DFT results

| crystal | system | method | remark | vertical level above valence band of 4H-SiC (charge +1 to 0) [eV] | relaxation energy after the vertical transition (charge +1 to 0) [eV] | mass-weighted displacement ΔQ between the charge states (+1/0) [amu^½ Å] |
|---|---|---|---|---|---|---|
| interstitial O near the interface of SiO2 on 4H-SiC(11-20) | 1.7 Å into the 4H-SiC from interface 2, bonded to 3 Si at charge +2, bonded to 1 C + 1 Si at charge -2 | HSE06 | one site in one model; a metastable level; includes a wider rearrangement of the stack; the defect moves or rebonds away from this site; this method missed its lab check; includes rebonding | 2.91 | 2.71 | 9.6 |